Simulation summary

Within r²SCAN+rVV10, a Cl atom (bonded to Cl, and to O of the surface) of intact adsorbed Cl2 on bare amorphous InGaZnO4 (coverage 0.86 per nm²) (remark: one small patch, and a learned potential made the glass; partly dissociated, with a bond stretched by over 18%; at best metastable, as a reacted form is lower) is found to have a r(Cl-Cl) of 2.37 Å, an adsorbate–substrate bond distance d(Cl–O) of 1.96 Å and a height along the surface normal, measured from the adsorbate-free slab's topmost heavy atom of 0.4 Å. Within r²SCAN+rVV10, a Cl atom (bonded to Cl; accepting an H bond from N) of intact adsorbed Cl2 on amorphous Si3N4 with areal densities of 4.3 × 10¹⁴ NH2/cm² and 4.3 × 10¹⁴ NH/cm² (surface coverage 0.86 nm⁻²) (remark: one small patch, and a learned potential made the glass; the surface is metastable, as it has a lower form) is found to have a r(Cl-Cl) of 2.27 Å, a H-bond distance as acceptor, measured to the H on the donor N of 2.34 Å and a height along the surface normal, measured from the adsorbate-free slab's topmost heavy atom of 0.9 Å.